First-principles data

r2SCAN+U run on Rb2KCrO4 in C2/m finished: decomposition energy per O2 released = 6.28 eV per molecule, weight fraction released as O2 in the first step = 2.0 %